According to RPBE on r2SCAN geometries, one impact of a neutral 50 eV Ar atom on Si(100)-(2×1), with one Cl on each dimer atom (incident along the normal, aimed at a point 0.1 Å from the highest atom, which is Cl, on a line that passes 0.10 Å from Cl 1.9 Å above the top and 0.67 Å from Si at the top, slab at 0 K) (remark: not checked against measurements; one trajectory, not a mean) has a net energy change of the relaxed slab plus any departed species at rest, relative to the pristine slab and the free projectile of 9.10 eV.